Computed values

[DFT-HSE06] •Si≡O_3 centre near the Si(110)/SiO2 interface (model 2), z = 3.5 Å into amorphous SiO2, with z = 0 at interface 1 (remark: one site in one model; not converged with the cell's size; this method missed its lab check): +1/0 trap level above the silicon valence band edge = 0.70 eV, (+1/0) charge transition level below the CBM of Si = 0.42 eV, E_t − E_v (+1/0), a-SiO2 = 4.37 eV, E_c − E(+1/0), amorphous SiO2 = 3.11 eV